First-principles data

[Boltzmann equation in the hybrid HSE06] Rb2NaCuF6 [Fm-3m], temperature: 300 (remark: without scattering by spins): HSE06-BTE ⟨κl⟩ at 300 K = 2.00 W/m·K, HSE06-BTE phonon thermal conductivity at 300 K, minimised over all directions = 2.00 W/m·K, ratio of κL along the most conductive direction to that along the least conductive at 300 K (Boltzmann transport, HSE06) = 1.00
[r²SCAN+U] Cu6Mn9O20 [P-1]: shear modulus = 56 GPa, E-modulus = 151 GPa
[r²SCAN+rVV10] Na2(C3H6O4SCl)2·H2O [C2/c]: mass density = 1.85 g/cm³, formation energy with respect to competing phases = 166 meV per atom, atomisation energy per atom = 4.14 eV atom⁻¹
[r²SCAN+rVV10] strontium dialuminate [C2/c], (111) surface plane: ionisation energy = 5.8 eV
[r²SCAN] Cd2SbBr [I-42d]: shear modulus = 7 GPa, E-modulus = 19 GPa
[r²SCAN] Nb4NiGe [I422], (112) surface plane, spin polarization neglected: specific surface energy = 2.4 J/m²
[Slack's formula on r²SCAN's elastic constants] MgBeS2 [Pna21]: κL (Slack, 300 K) = 4.3 W/m·K
[Boltzmann equation in r²SCAN+rVV10] Al2SnTe [I-42d]: r2SCAN BTE coherent share of κ_lat at 300 K = 0.83 %, κph anisotropy ratio (max/min, 300 K, r2SCAN-BTE) = 1.16, lowest directional κL at 300 K (r2SCAN, phonon BTE) = 16.60 W/m·K, mean ratio of phonon line width to phonon frequency at 300 K (DFT-BTE, r2SCAN) = 0.70 %, directionally averaged lattice thermal conductivity κL at 300 K from the r2SCAN phonon BTE = 18.36 W/m·K
[r²SCAN] Cu2GeTeS2 [Imm2]: e-ph coupling parameter for 0.1 doped holes per atom using the r²SCAN functional = 0.26, r2SCAN ωln for hole doping of 0.1 per atom = 14.4 meV, r2SCAN superconducting transition temperature from anisotropic theory with 0.1 holes per atom = 0.0 K, r2SCAN superconducting transition temperature at a doping of 0.1 holes per atom = 0.0 K
[r²SCAN] Cu2Nb8O21 [C2/m]: high-frequency dielectric constant ε∞ = 7.41, lowest optical phonon frequency at Γ = 55 1/cm, maximum phonon frequency ω_max at Γ (with NAC) = 978 1/cm, mean polar phonon frequency = 161 1/cm
[HSE] LaHf2F11 [Ibam]: calculated bandgap energy = 9.1 eV
[r²SCAN+rVV10] BiSbSeBr [R-3m]: bulk modulus B = 25 GPa
[r²SCAN] CdGe2As2 [R-3m]: ρ(300 K) for 8 nm × 8 nm wire (r2SCAN, SOC-corrected where applicable) = 35.3 μΩ-cm, Drude relaxation time at 300 K (r2SCAN, with any spin-orbit correction) = 7.6 fs, phonon-limited resistivity at 77 K from the Ziman formula (r2SCAN, including any spin-orbit correction) = 4.22 μΩ-cm, r2SCAN plasma energy including any spin-orbit correction = 5.34 eV, phonon-limited TCR at 300 K (r2SCAN, including any SOC correction) = 0.351 % per K, r2SCAN electrical resistivity anisotropy ratio (max/min, including any SOC correction) = 1.54
[HSE] CsAcNb2O7 [P4/mmm]: net spin moment = 0.0 Bohr magnetons per atom
[r²SCAN] AgHg2AlTe4 [I-4]: net spin moment = 0.0 Bohr magnetons per atom
[Meep, on r²SCAN with the gap of HSE06] orthopyroxene LiScGe2O6: extinction ratio of the wire grid at 193 nm = 4.2 dB, wire-grid polarizer transmittance at 193 nm = 76 %
[PBEsol, with HSE06's band energies] 2H-tungsten disulphide: share of electron resistivity from LA and TA phonon scattering (nearest 5%) = 25 %, momentum relaxation time τm of electrons = 73 fs, electron mobility along the highest-mobility axis (full matrix elements) = 240 cm2/V·s, n-type Seebeck coefficient magnitude predicted by that model for 10¹⁸ carriers/cm³ = 490 uV/K, DOS effective mass m*d of electrons with HSE06 band energies = 1.73 m₀, electron mobility μe parallel to the basal plane = 230 cm2/V·s
[HSE] In2O3 [Pbcn]: lattice contribution to the thermal conductivity at 300 K, maximum over all directions (Boltzmann transport, HSE06) = 10.89 W/m·K, HSE06 isotope effect P = κ_pure/κ_nat − 1 on the lattice thermal conductivity at 300 K = 0.18 %
[r²SCAN's bands and phonons, by Fröhlich's formula] wurtzite GaN [P63mc]: Fröhlich polaron coupling constant for the carrier type with stronger coupling, using phonons from r2SCAN = 1.1
[Boltzmann equation in r²SCAN] strontium metavanadate [Pnma]: r2SCAN BTE coherent share of κ_lat at 300 K = 12.76 %, κph anisotropy ratio (max/min, 300 K, r2SCAN-BTE) = 3.75, lowest directional κL at 300 K (r2SCAN, phonon BTE) = 1.75 W/m·K, mean phonon Γ/ω (r2SCAN, 300 K) = 2.3 %, directionally averaged lattice contribution to the thermal conductivity at 300 K (DFT, r2SCAN) = 3.54 W/m·K
[r²SCAN] Tb7MnI12 [R-3] (remark: 4f moments left out): maximum on-site magnetic moment = 3.05 Bohr magnetons, magnetization = 0.00 T, energy change from FM to the most stable non-FM ordering = -4 meV per magnetic atom
[a photodiode's simulation (drift-diffusion, with HSE06's gap and AMSET on r²SCAN's bands)] Sr(NO3)2 [Pa-3] (remark: for evenly absorbed light, since the calculation absorbs none): photodetector bandwidth = 0.02 GHz, saturation current density J_sat = 2.93 A/cm²
[GGA-PBEsol] Ca3Pd2Ga2 [Pbcm], (111) surface plane: work function = 2.9 eV
[r²SCAN] Cu3SbSe4 [I-42m], (102) surface plane: work function = 5.3 eV
[r²SCAN+rVV10] orthorhombic cadmium diphosphide, (011) surface plane (remark: may be polar): specific surface energy = 0.8 J/m²
[rev-vdW-DF2] SrCaAl2Si2N6 [P1]: E_f = -1.4 eV atom⁻¹
[derived from AMSET without the carriers' screening of phonons (r²SCAN's bands fitted to HSE06's, with spin-orbit coupling), and from the phonons' Boltzmann equation (r²SCAN+rVV10)] ordered SrSe0.25S0.75 [C2/m]: n-type zT_max at 900 K with κ_lat extrapolated from 300 K = 0.293
[r²SCAN+D4] Sc4Ir3 [R-3m]: Ep,mid/Ep,max of the three principal plasma energies = 0.93, flat-surface solar absorptance = 45 %, difference in %R between polarizations (λ = 1064 nm) = 4 points
[r²SCAN, for the best-conducting or the mean polarisation] NaBa2O [Cmme]: lowest plasmon excitation energy (polarization-averaged or polarized along the best-conducting direction) = 3.09 eV
[Ziman's formula (on r²SCAN's electron-phonon coupling, with PBEsol's spin-orbit correction)] AuCdSb [F-43m]: phonon-limited TCR at 300 K (r2SCAN, including any SOC correction) = 0.340 % per K
[r²SCAN+rVV10] ordered GeTe0.75Se0.25 [P2/c]: mass density = 6.04 g/cm³, formation energy with respect to competing phases = 60 meV per atom, atomisation energy per atom = 3.36 eV atom⁻¹
[r²SCAN+rVV10] wurtzite gallium(III) phosphide, (10-13) surface plane: specific surface energy = 1.2 J/m² [measured: GaP (zinc-blende, F-43m): surface energy = 1.9 J/m² ((110) face)]